{"compound": "CsNpCuS3", "space_group": "Cmcm", "system": "Ni substituting for Cu, 1 in 6", "method": "r2SCAN", "remark": "doubtful: it includes the strain energy of another functional's geometry", "substitution energy [eV]": 0.4}
{"compound": "Ba2Rh3IrSn4", "space_group": "P-4m2", "system": "Sb substituting for Sn (site 2 of 3), 1 in 16", "method": "r²SCAN+rVV10+SOC", "remark": "doubtful: it includes the strain energy of another functional's geometry", "substitution energy [eV]": -0.2}
{"compound": "rhombohedral LaYGeSe", "space_group": "R3m, No. 160", "system": "Si_Ge, sublattice concentration 1/7", "method": "vdW-DF3-opt2", "remark": "doubtful: it includes the strain energy of another functional's geometry", "substitution energy [eV]": 0.5}
{"compound": "monoclinic K2Mg3SiP4", "space_group": "C2, No. 5", "system": "Ag_Mg (site 1 of 3), sublattice concentration 1/9", "method": "LDA", "remark": "doubtful: it includes the strain energy of another functional's geometry", "substitution energy [eV]": 1.7}